Calculated properties

formula, system, method, remark, result
H-covered Si(001)-2×1, "reaction Ga(CH3)3(g) + H* → Ga(CH3)2* + CH4(g) (exchange with a surface group; the two bonds swap partners) at a surface Si atom, 2.36 nm² cell", r²SCAN+rVV10, not checked against measurements, initial-state adsorption energy ΔE_ads (negative if energetically favourable) -0.45 eV; energy of reaction ΔEr (reactants and products both separated) -0.94 eV; relative energy of the adsorbed product state before desorption (separated reactants = 0) -1.11 eV; gaseous product desorption energy 0.18 eV
a-SiO2 with 4.1 OH/nm², "etch step (*O)2Si(OH)2 + H2O(g) → (*O)Si(OH)3 + *OH (H2O breaking the Si-O back bond), initial Si site coordination: 4 O at 1.60/1.63/1.64/1.64 Å, A_cell = 1.45 nm²", ωB97M-V//r²SCAN+rVV10 with a CCSD(T) cluster correction, "not checked against measurements; one patch of a glass that a learned potential made; one site of one small amorphous model; the surface is metastable, as it has a lower form", initial-state adsorption energy E_ads (negative values indicate binding) -0.56 eV